{"formula": "orthorhombic ordered Mg2.5Zn0.5Ag", "sg": "Pbam", "case": "Cd dopant on a Zn site, 1 in 4", "xc": "HSE12s", "density of states within about 0.4 eV of the Fermi level [states/eV per atom]": 0.258}
{"formula": "monoclinic V2Al3", "sg": "C2/m", "case": "neutral vanadium vacancy, 30-atom cell, V-rich", "xc": "DFT (LDA)", "remark": "doubtful: it includes the strain energy of another functional's geometry", "formation energy [eV]": 2.1}
{"formula": "tetragonal TiNi4", "sg": "I4/m", "xc": "DFT (r2SCAN)", "density of states within about 0.2 eV of the Fermi level [states/eV per atom]": 1.242}
{"formula": "hexagonal CrAl3", "sg": "P63/mmc", "case": "(0001) surface plane, 9.1 Å film", "xc": "DFT-PBEsol", "density of states within about 0.2 eV of the Fermi level [states/eV per atom]": 0.540, "spin polarisation near the Fermi level [%]": 17.78, "largest spin moment on one atom [μB]": 2.161, "magnetocrystalline anisotropy (positive for an easy axis) [meV/atom]": 0.022, "magnetocrystalline anisotropy per area of the film (positive for an easy axis) [mJ/m²]": 0.226, "orbital moment of the most magnetic element [μB]": -0.006}
{"formula": "MgY2Se3", "case": "(001) thin film, about 9 Å thick (on the ordered crystal's own axes), with Dy for the outermost Y", "xc": "DFT-PBEsol", "magnetic moment [μB per atom]": 1.5}
{"formula": "monoclinic CaLaFeSnO6", "sg": "Pc", "xc": "Hartree-Fock", "remark": "not the ground state", "largest spin moment on one atom [μB]": 4.603}
{"formula": "orthorhombic MgRuGa", "sg": "Amm2", "xc": "DFT-PBEsol", "volume [Å³ per atom]": 15}
{"formula": "MgNi6Ga8", "sg": "R-3", "case": "(0001) surface, 9.6 Å film", "xc": "r2SCAN-L", "density of states within about 0.2 eV of the Fermi level [states/eV per atom]": 0.326}
{"formula": "trigonal ordered Mg0.375Zn0.625S0.625Se0.375", "sg": "P3m1", "case": "neutral Zn vacancy (site 1 of 5), 64-atom cell, from the pure elements", "xc": "DFT-PBEsol", "remark": "doubtful", "formation energy [eV]": 3.2}
{"formula": "orthorhombic Ir3B2", "sg": "Fdd2", "xc": "hybrid DFT (HSE06)", "density of states within about 0.4 eV of the Fermi level [states/eV per atom]": 0.367}
{"formula": "tetragonal Mg14GaSn", "sg": "P4/mmm", "xc": "hybrid DFT (HSE06)", "density of states within about 0.4 eV of the Fermi level [states/eV per atom]": 0.352}
{"formula": "orthorhombic Ca2Nb4IrPt3", "sg": "Amm2", "xc": "DFT-PBEsol", "volume [Å³ per atom]": 20}
{"formula": "Ti2AlN MAX phase", "case": "Mo dopant on an Al site, 1 in 8", "xc": "r2SCAN+SOC", "density of states within about 0.4 eV of the Fermi level [states/eV per atom]": 0.450}
{"formula": "rhombohedral V3Ru2Ga2", "sg": "R-3m", "xc": "PET-OMAD-S (machine-learned potential)", "bulk modulus [GPa]": 203}
{"formula": "cubic AgCd", "sg": "Pm-3m", "case": "(110) surface plane, 9.4 Å film", "xc": "DFT (LDA)", "remark": "doubtful", "density of states within about 0.2 eV of the Fermi level [states/eV per atom]": 0.308}
{"formula": "tetragonal FeNi2InC", "sg": "P4/mmm", "xc": "DFT (r2SCAN)", "remark": "not the ground state", "lattice constant a [Å]": 3.854, "lattice constant c [Å]": 3.892}
{"formula": "orthorhombic CaLaNi4In2", "sg": "Pmm2", "case": "neutral Ni-on-Ca antisite defect, 32-atom cell, from the pure elements", "xc": "DFT-PBEsol", "formation energy [eV]": 2.2}
{"formula": "hexagonal KPb2C2O6F", "sg": "P63/mmc", "case": "two-dimensional (2D) nanosheet, 2 layers", "xc": "rVV10", "hole mass (harmonic mean over directions) [m_e]": 1.923}
{"formula": "Sr4Zn", "sg": "Pm-3m", "case": "Ga substituting for Zn, 1 in 8", "xc": "DFT (r2SCAN)", "substitution energy [eV]": -0.5}
{"formula": "NiAu2Zn", "sg": "P4mm", "xc": "DFT (r2SCAN)", "computed band gap [eV]": 0.0}
{"formula": "rhombohedral TaNbVC2", "sg": "R3m", "case": "Si dopant on a C site (next to 3 Ta and 3 V), 1 in 14", "xc": "DFT (r2SCAN)", "substitution energy [eV]": 3.2}
{"formula": "K4ZnSb2", "sg": "R-3m", "case": "(11-20) surface, 8.9 Å film", "xc": "hybrid DFT (HSE06)", "computed smallest direct gap [eV]": 0.851}
{"formula": "auricupride (AuCu3)", "case": "Pt dopant on an Au site, 1 in 8", "xc": "DFT (r2SCAN)", "remark": "doubtful", "substitution energy [eV]": -0.7}
{"formula": "Y6Cu6In2Ge", "sg": "C2/m", "xc": "DFT (r2SCAN)", "density of states within about 0.4 eV of the Fermi level [states/eV per atom]": 0.629, "energy of mixing from Y2Cu2Ge and Y2Cu2In in the Cmmm structure [meV/atom]": 7.132}